triclinic Co3Ni2Si10 in P-1, #2, Ni-site Cu, 1 out of 4 / DFT-r2SCAN / N(E) within ~0.4 eV of EF 0.172 states/eV per atom